{"compound": "In₂Sb₂Se₃Te₃", "space_group": "P1", "system": "2D form, 2 layers thick", "method": "TM", "remark": "doubtful", "work function [eV]": 5.27}
{"compound": "IrRh₄Al₅", "space_group": "P4/mmm", "system": "(110)-oriented surface, film thickness 8.4 Å", "method": "DFT-PBEsol", "work function [eV]": 4.99}
{"compound": "ScPd7As2", "space_group": "I4/mmm", "system": "(100) surface, 4.0 Å film", "method": "DFT-PBEsol", "work function [eV]": 4.52}
{"compound": "La₃Ag₂Zn", "space_group": "P4/mmm", "system": "(110)-oriented surface, film thickness 10.6 Å", "method": "DFT-r2SCAN", "work function [eV]": 2.87}
{"compound": "YRu2GeSi", "system": "(100) film, about 8 Å thick, with Fe for the outermost Ru", "method": "DFT-PBEsol", "work function [eV]": 4.24}
{"compound": "LaCuRhGe₂", "space_group": "I4̄m2", "system": "(100)-oriented surface, film thickness 8.4 Å", "method": "r2SCAN+SOC", "work function [eV]": 3.75}
{"compound": "Np2Ni2In", "space_group": "P4/mbm", "system": "(100) surface, 7.0 Å film", "method": "HSEsol", "remark": "not the ground state", "work function [eV]": 3.15}
{"compound": "SrPdZnSn2", "system": "(100) film, about 9 Å thick (on the ordered crystal's own axes), with Pt for the outermost Pd", "method": "HSE12s+SOC", "work function [eV]": 3.96}
{"compound": "CaPdAs2", "space_group": "Cmcm", "system": "(001) surface, 9.3 Å film", "method": "BLYP", "work function [eV]": 3.75}
{"compound": "ScIrSn", "space_group": "P-62m", "system": "(10-10) surface, 13.0 Å film", "method": "BEEF-vdW", "work function [eV]": 4.24}
{"compound": "Na₂PdSe₂", "space_group": "Cmc2₁", "system": "(100)-oriented surface, film thickness 5.5 Å", "method": "SCAN+rVV10", "work function [eV]": 4.11}
{"compound": "Ba5Mg", "space_group": "C2/m", "system": "(100) surface, 20.5 Å film", "method": "SOGGA", "work function [eV]": 2.38}
{"compound": "TaMn4Al3", "space_group": "P4/mmm", "system": "(110) surface, 4.2 Å film", "method": "DFT-HSE06", "work function [eV]": 4.56}
{"compound": "WReS₄", "space_group": "Cm", "system": "2D form, 2 layers thick", "method": "DFT-r2SCAN", "work function [eV]": 4.38}
{"compound": "MoSi2-type OsAl₂", "system": "(001)-oriented surface, film thickness 8.3 Å", "method": "DFT-PBEsol", "work function [eV]": 3.18}
{"compound": "CuGa₂Te₄", "system": "(101)-oriented slab, film thickness ~10 Å, plane indexed on the ordered lattice, S replacing the outermost Te atoms", "method": "v2-sregTM", "work function [eV]": 5.59}